Calculated properties

Formula	Space group	Case	Theory	Remark	Result
Nb$_{2}$W$_{2}$Se$_{5}$Te$_{3}$	P3m1	neutral Te-on-Nb antisite defect (TeNb) (next to 3 Se and 3 Te), vs. pure elements, 36 atoms/cell	PET-OMAD-S (machine-learned potential)	doubtful: it includes the strain energy of another functional's geometry	ΔE$_{f}$ 3.43 eV
TiMnGa2	Pmmm	(110) surface, 6.6 Å film	DFT (PBEsol)	-	surface formation energy 1.46 J/m^2
InGa$_{2}$P$_{3}$	I$\bar{4}$m2	neutral interstitial H atom (H$_{\mathrm{i}}$), vs. pure elements, 30 atoms/cell	DFT-LDA	doubtful: it includes the strain energy of another functional's geometry	ΔE$_{f}$ 1.44 eV
Ga2PSb	Pmn21	(100) surface, 8.3 Å film	DFT (PBE)	-	CBM depth below vacuum 3.83 eV
WMoGe$_{2}$Si$_{2}$	C2/m	-	PET-MAD-S 1.6 (machine-learned potential)	-	Hill shear modulus 157.2 GPa; Young's modulus E in the Hill approximation 367.3 GPa
InAlNSb	P3m1	(11$\bar{2}$0) facet, 5.8 Å thick film	DFT (PBEsol)	doubtful	DOS near E$_{F}$ (about ±0.2 eV) 0.099 states/eV per atom
CuRu$_{3}$	Pm$\bar{3}$m	-	DFT (PBEsol)	-	DOS near E$_{F}$ (about ±0.4 eV) 1.462 states/eV per atom; spin polarization P close to the Fermi level 4.36 %; Hill shear modulus 115.4 GPa; Young's modulus E in the Hill approximation 304.8 GPa; maximum phonon frequency at Γ (simulation cell) 222.4 cm^-1; largest local spin magnetic moment μ$_{spin}$ 0.421 Bohr magnetons
CdCl2-type CoCl2	R-3m	sheet, 1 layer	DFT (PBE)	-	CBM depth below vacuum 5.84 eV
TiSiC$_{2}$	P6$_{3}$mc	(11$\bar{2}$0) facet, 6.4 Å thick film	RPBE	-	theoretical minimum direct band gap 0.963 eV
NiPt	C2/m	(100) facet, 17.4 Å thick film	DFT (PBE)	-	work function 5.39 eV
Sc$_{2}$InN$_{3}$	I4/mmm	(110) facet, 4.6 Å thick film	DFT-LDA	-	CBM depth below vacuum 3.39 eV
TaW	-	(100)-cut slab, ca. 11 Å thick, outermost tantalum exchanged for titanium	r2SCAN meta-GGA	-	DOS near E$_{F}$ (about ±0.2 eV) 1.033 states/eV per atom
ZrPtGe	F$\bar{4}$3m	substitutional Co on the Pt site (CoPt), on 1 of 8 sublattice sites	DFT (PBEsol)	-	a-axis length 6.098 Å; average bond length at the dopant site (8 nearest neighbors) 2.541 Å; lattice volume change on a per-atom basis -1.711 %
Ge$_{3}$SnSi$_{2}$N$_{8}$	Pm	-	DFT (PBEsol)	doubtful	directionally averaged hole effective mass (harmonic mean) 1.792 m_0
CrI2Cl	-	sheet	r2SCAN meta-GGA	-	VBM depth below vacuum 6.40 eV
cubic Ag2O	Pn-3m	P substituting for O, 1 in 8	SevenNet-l3i5 (machine-learned potential)	-	substitution energy 1.27 eV
K2TiWO6	Amm2	Cl substituting for O (next to 1 W), 1 in 18	revPBE	doubtful: it includes the strain energy of another functional's geometry	substitution energy 1.67 eV
HfZrCu	I4mm	(100) surface, 9.5 Å film	DFT (PBE)	doubtful: it includes the strain energy of another functional's geometry	surface formation energy 1.92 J/m^2
AlGa$_{7}$As$_{4}$Sb$_{4}$	P3m1	-	PET-MAD-S 1.6 (machine-learned potential)	-	Hill shear modulus 34.10 GPa; Young's modulus E in the Hill approximation 85.04 GPa; elastic stiffness c11 102.8 GPa; elastic stiffness c12 36.02 GPa; elastic stiffness c13 24.87 GPa; elastic stiffness c33 127.6 GPa
Ta2MoCo	Fm-3m	(110) surface, 8.8 Å film	DFT (PBE)	-	DOS near E$_{F}$ (about ±0.2 eV) 0.849 states/eV per atom; spin polarization P close to the Fermi level 9.48 %; largest local spin magnetic moment μ$_{spin}$ 0.785 Bohr magnetons
InCu$_{7}$O$_{4}$	P2/m	-	DFT (PBEsol)	-	a-axis length 4.267 Å; b 5.712 Å; length of lattice vector c 6.854 Å
Mo4Se5Te3	P3m1	Sb substituting for Te (site 2 of 3), 1 in 9	PBE+D3(BJ)	-	a-axis length 3.342 Å; length of lattice vector c 26.29 Å; average bond length at the dopant site (3 nearest neighbors) 2.782 Å; lattice volume change on a per-atom basis -0.506 %
Au3AsS3	R3c	-	r2SCAN meta-GGA	doubtful: it includes the strain energy of another functional's geometry	formation enthalpy -0.12 eV atom⁻¹
Sc2AlN3	Immm	-	DFT-LDA	-	directionally averaged hole effective mass (harmonic mean) 0.392 m_0